DFT results

We ran ωB97M-V//r2SCAN+rVV10 on the reaction O-H* + Cu(hfac)2 → O-Cu(hfac)* + Hhfac (first ligand exchange) on hydroxylated m-HfO2(-111) with 2.3 terminal and 2.3 bridging OH groups per nm² (1.31 nm² cell) (remark: not checked against measurements) and found that its reaction energy (from the separated reactants to the separated products) is -0.39 eV, its reaction energy (from the separated reactants to the separated products, at the best site found) is -0.49 eV, its reaction energy (from the separated reactants to the adsorbed products, before desorption) is -1.71 eV and its desorption energy of the gaseous product is 1.32 eV.
We ran r2SCAN+rVV10 on the band of the Hf-S stretch of SH bonded to Hf (mixed with the torsion of SH bonded to Hf; one mode per cell) at the reacting site after the step O-HfI3* + H2S → O-HfI2(SH)* + HI (earlier: HfI4 binds at O-H and loses I as HI) on hydroxylated α-cristobalite SiO2(101) (single silanols, 4.9 OH/nm²) (1.6 nm² cell) (remark: the product may have lower forms; less sure, as it couples to atoms that were held) and found that its share of the named motion in the band is 65 %.